First-principles data

At the the study of doping limits (r2SCAN, against HSE06's band edges) level, Tl9GaTi3O12 (P1, No. 1) shows a p-type doping limit above the VBM of 0.98 eV, an n-type doping limit (E_CBM − EF) of 0.84 eV and a doping limit (lesser of n-type and p-type) of 0.84 eV.